Computed values

formula	space group	system	theory	remark	ΔE relative to P63/mmc [meV per atom]
w-boron nitride	P6<sub>3</sub>mc	-	TPSS	doubtful: it includes the strain energy of another functional's geometry	71.48
SOD-magnesium oxide	-	-	PBEsol	-	134.2
carbon	R-3m	relaxed from R-3m polymorph 1	AIREBO (force field)	doubtful: it includes the strain energy of another functional's geometry	0.84
PdSb	P63/mmc	started as wurtzite	WC	doubtful: it includes the strain energy of another functional's geometry	317.2
copper(II) selenide	Fm-3m	-	TPSS	doubtful: it includes the strain energy of another functional's geometry	-5.22
fluorite-type silica	Fm-3m	-	rigid-ion Morse (force field)	-	1134
γ-copper(I) bromide	F-43m	I-4m2 symmetry prior to optimization	PBE+D3(BJ)	-	-31.58
L11 PtAg	-	-	PBE	doubtful: it includes the strain energy of another functional's geometry	-8.52
zinc-blende titanium monoantimonide	-	-	SCAN	doubtful: it includes the strain energy of another functional's geometry	767.5
SrMg<sub>2</sub>	I4/mmm	-	optB88-vdW	doubtful: it includes the strain energy of another functional's geometry	84.19
antiferrodistortive strontium titanate	-	-	rigid-ion Morse (force field)	doubtful	-74.17
WC-type NbN	P-6m2	-	PET-OMat-S (machine-learned potential)	-	-227.8